Simulation summary

vdW-DF-cx predicts that HfNbTi2O8 in Pmmm (remark: doubtful: the cells may be in different spin or electronic states, so their differences needn't come from the stated change) has a density of states within about 0.4 eV of the Fermi energy of 0.458 states/eV per atom.
optB86b-vdW gives MnCuP in Pnma (on the lattice of MnNiP) a density of states within about 0.4 eV of the Fermi energy of 0.516 states/eV per atom, a spin polarization ratio near the Fermi energy of -31.64 % and a maximum atom-resolved spin moment of 1.104 μB.
PW91 predicts that AuAgSn2 in P3m1 has a density of states within about 0.4 eV of the Fermi energy of 0.371 states/eV per atom.
WC predicts that ordered Hf0.2Ti0.8Se2 in P-3m1 (at 4.5 GPa) has a density of states within about 0.4 eV of the Fermi energy of 0.295 states/eV per atom.